PBEsol+DMFT predicts that FeRuPtAu5 (space group No. 25) has a largest lasting magnetic moment of any d shell in the paramagnetic regime of 2.748 Bohr magnetons and a largest instantaneous d-electron local moment of 2.898 Bohr magnetons.
HSE06 gives ordered W0.5Mo0.5IrCo2 (space group No. 38) (remark: doubtful) a formation energy per atom of -0.06 eV atom⁻¹.
r²SCAN gives V2Al (space group No. 140) (remark: doubtful; without LO-TO splitting) a highest-frequency Γ mode without LO–TO splitting of 539 cm⁻¹.
PBEsol gives RbBe4As3 (space group No. 123) an effective mass of electrons of 0.37 m₀.
HSE06 gives Mg2PdO4 (space group No. 65) a calculated bandgap energy of 3.51 eV.
In the lab, Na2TiF6 (P321) shows a refractive index of 1.419 (at 589 nm, middle principal value). PBEsol predicts that Na2TiF6 (sodium hexafluorotitanate) (space group No. 162) has a wavenumber of the lowest-lying optical phonon at the Brillouin zone centre (negative if imaginary) of 50.46 cm⁻¹, a ⟨ε∞⟩ of 2.243, a n_avg (long-wavelength limit, mean over directions) of 1.498 and an optical birefringence (extraordinary minus ordinary) of 0.014.
r²SCAN gives Ba2BiTaO6 (space group C2/m) an effective mass of electrons of 0.50 m₀.
r2SCAN-L predicts that Pd2AuSn (space group No. 47) (remark: doubtful: it includes the strain energy of another functional's geometry) has a formation energy per atom of -0.29 eV atom⁻¹.